Task: estimate the DFT (PBEsol) result for Al1 Ga1 P1 Sb1 [#9].
Answer: hole mass (harmonic mean over directions) 0.200 m_e, shear modulus (Hill average) 38.29 GPa, Young's modulus (Hill average) 96.57 GPa, highest zone-centre vibration of the computed cell 424.1 cm⁻¹, energy of mixing from Al2PSb and Ga2PSb in the I-42d structure 3.429 meV/atom and Poisson's ratio (Hill average) 0.261

Task: estimate the DFT (r2SCAN) result for CsScSSe [R3m] (remark: doubtful).
Answer: hole mass (harmonic mean over directions) 0.565 m_e

Q: What does WC give for Al1 Cs1 H2 [#63]?
A: The hole mass (harmonic mean over directions) is 0.297 m_e.

Q: What does GLLB-SC give for N2 Ti1 Zn1 [#156]?
A: The hole mass (harmonic mean over directions) is 0.420 m_e.

Task: estimate the optPBE-vdW result for In1 S4 Sb1 [#10] (remark: doubtful: the gap is so narrow that the bands may be inverted).
Answer: hole mass (harmonic mean over directions) 0.848 m_e

Task: estimate the DFT (r2SCAN) result for Cu1 Li2 S3 Se1 V1 [#8] (remark: doubtful).
Answer: hole mass (harmonic mean over directions) 1.597 m_e

Task: estimate the DFT (r2SCAN) result for Ca1 N2 Sn1 [#122].
Answer: hole mass (harmonic mean over directions) 0.791 m_e

Q: What does DFT (PBEsol) give for ordered InP₀.₈As₀.₂ [#119]?
A: The hole mass (harmonic mean over directions) is 0.077 m_e, the shear modulus (Hill average) is 31.04 GPa, the Young's modulus (Hill average) is 80.24 GPa, the elastic constant C11 is 112.9 GPa and the elastic constant C12 is 29.51 GPa.

Task: estimate the DFT (LDA) result for Ag6P2O6SeS [R3].
Answer: hole mass (harmonic mean over directions) 0.729 m_e

Q: What does DFT (r2SCAN) give for Mg3 S7 Zn4 [#160]?
A: The hole mass (harmonic mean over directions) is 0.629 m_e.

Task: estimate the DFT (r2SCAN) result for Cd1 Mg1 S2 Te3 Zn3 [#8] (remark: doubtful).
Answer: hole mass (harmonic mean over directions) 0.303 m_e

Task: estimate the TASK result for Ge2 O6 Sc1 Ta1 [#38].
Answer: hole mass (harmonic mean over directions) 0.901 m_e

Task: estimate the optB86b-vdW result for Ag1 S2 Sc1 [#166].
Answer: hole mass (harmonic mean over directions) 0.452 m_e

Task: estimate the AM05 result for K1 Na1 Sn1 Sr1 [#216].
Answer: hole mass (harmonic mean over directions) 0.254 m_e

Q: What does DFT (r2SCAN) give for Cs1 O4 Rb2 Tc1 [#82] (remark: doubtful)?
A: The hole mass (harmonic mean over directions) is 5.616 m_e.

Task: estimate the AK13 result for Li5NI2 [Immm] (remark: doubtful).
Answer: hole mass (harmonic mean over directions) 6.149 m_e